Crystal, Space group, Case, Method, Result
MnCo3Pd, Imm2, "-3.6% biaxial strain in the (010) plane, other dimensions held", r2SCAN, DOS within ~0.2 eV of EF 0.800 states/eV per atom; spin polarization near the Fermi level -42.20 %; largest single-site spin moment (m_max) 3.021 μB
La-Pd-Pt-Al compound La2Pd4Pt2Al, C2/m, -, r2SCAN+rVV10, DOS within ~0.2 eV of EF 0.345 states/eV per atom